| formula | symmetry | functional | E_f [eV per atom] |
|---|---|---|---|
| trigonal TiSiC2 | P3m1 | DFT (PBE) | -0.12 |